| Formula | Case | Method | Result |
|---|---|---|---|
| Hf0.5Zr0.5O2:Ge (Pca2₁, Ge on 6.25% of cation sites) | biaxially strained (-1%) (001) film, single Hf15Zr15Ge2O64 SQS, coherent polarization reversal, O-crossing path through Pbcm (cation planes traversed) | r2SCAN+rVV10 | volume per cation site (at the transition state) 32.28 Å³; computed band gap (at the transition state) 4.16 eV |
| polar orthorhombic (Pca21) ZrO2 with Si on 6.25% of the cation sites and uncompensated vacancies on 3.12% of the O sites | stress-free, one quasi-random Zr30Si2O62 cell | r2SCAN+rVV10 | volume per cation site 33.51 Å³; mean polar displacement of the anions from their fluorite sites 0.234 Å |
| polar orthorhombic (Pca21) Hf0.5Zr0.5O2 with Ba on 3.12% of the cation sites and compensating vacancies on 1.56% of the O sites | (111) film at -3% biaxial strain, one quasi-random Zr16Hf15BaO63 cell | r2SCAN+rVV10 | volume per cation site 32.61 Å³; mean polar displacement of the anions from their fluorite sites 0.313 Å; mean in-plane stress (positive if tensile) -13.0 GPa |
| aluminum-doped tetragonal ZrO2 (space group P42/nmc) with Al on 6.25% of its cation sites and compensating vacancies on 1.56% of its O sites | -1% biaxial strain relative to the polar phase's (001) plane, lowest-energy orientation for this phase, one Zr30Al2O63 SQS cell | r2SCAN+rVV10 | volume per cation site 33.03 Å³; mean in-plane stress (positive if tensile) -3.1 GPa |